Task: estimate the r2SCAN result for F incorporated on the O sublattice in bixbyite Sc$_2$O$_3$ (q = -1) (remark: such values missed their lab check, which had only other elements).
Answer: initial-state Sc 2p binding-energy shift from the perfect crystal (one atom 2.1 Å from the defect's centre) 0.05 eV, initial-state Sc 2p binding-energy shift from the perfect crystal (one atom 2.2 Å from the defect's centre) 0.10 eV, initial-state Sc 2p binding-energy shift from the perfect crystal (one atom 2.3 Å from the defect's centre) 0.08 eV, initial-state Sc 2p binding-energy shift from the perfect crystal (one atom 2.6 Å from the defect's centre) -1.16 eV, initial-state Sc 2p binding-energy shift from the perfect crystal (one atom 3.9 Å from the defect's centre) -0.36 eV and initial-state Sc 2p binding-energy shift from the perfect crystal (one atom 4.5 Å from the defect's centre) -0.39 eV